Computed values

Within LAK, V$_{Ti}^{×}$ (site 2 of 2) in rhombohedral Mo$_{2}$Ti$_{2}$C$_{3}$ (R3m) (28-atom host supercell, chemical potentials taken from the elemental phases) (remark: doubtful: it includes the strain energy of another functional's geometry) is found to have a formation energy E$_{f}$ of 3.3 eV. P$_{O}$ (site 4 of 6) in trigonal Zn$_{5}$CdO$_{6}$ (P3m1) (site fraction 1/18) was studied in DFT-PBE, where its length of lattice vector a equals 3.358 angstrom, its unit-cell parameter c equals 16.61 angstrom, its ⟨d⟩ from the doped site to its 4 NNs equals 2.294 angstrom and its per-atom volume change ΔV/V$_{0}$ equals 3.179 %. Within SCAN, P$_{Te}$ in rhombohedral PtTe (R-3m) (12.5% P doping, +1% biaxial strain in the (0001) plane) is found to have a DOS within ~0.4 eV of E$_{F}$ of 0.427 states/eV per atom. Within DFT-PBEsol, orthorhombic CuSe$_{2}$(100) (Pnnm) (film 5.0 angstroms in thickness) is found to have a DOS within ~0.2 eV of E$_{F}$ of 0.583 states/eV per atom. Within DFT (LDA), a (100) surface slab of GaSb (about 11 Å thick, with phosphorus in place of the outermost antimony) is found to have a DOS within ~0.2 eV of E$_{F}$ of 0.474 states/eV per atom. A neutral Si-on-C antisite (site 4 of 5) in Hf2Si3C5 (P3m1) (30-atom cell) was studied in DFT-r2SCAN, where its mean outward relaxation of the nearest neighbours around the defect equals 0.276 angstrom and its largest displacement of a host atom equals 0.293 angstrom. Within DFT (LDA), tetragonal Al$_{2}$NiMn(110) (P4/mmm) (film 7.9 angstroms in thickness) is found to have a DOS within ~0.2 eV of E$_{F}$ of 0.591 states/eV per atom, a degree of spin polarisation around E$_{F}$ of -26.20 % and a largest local magnetic moment (spin contribution) of 2.804 Bohr magnetons. As substituting for Si (site 1 of 2) in 6R-CaSi2 (R-3m) (1 in 16) was studied in WC (remark: doubtful: it includes the strain energy of another functional's geometry), where its substitutional energy equals 0.2 eV. monoclinic TiHf$_{4}$C$_{5}$ (C2/m) was studied in DFT-PBEsol, where its formation energy from the elements equals -0.9 eV/atom. monoclinic Co$_{3}$Fe(001) (C2/c) (film 6.1 angstroms in thickness) was studied in DFT-PBEsol, where its E$_{surf}$ equals 2.5 J/m². WGeSi (P4/mmm) was studied in DFT-PBE, where its DOS within ~0.2 eV of E$_{F}$ equals 0.179 states/eV per atom. delafossite InCuO$_{2}$(10-10) (film 6.8 angstroms in thickness) was studied in DFT-PBE, where its electron work function equals 5.6 eV.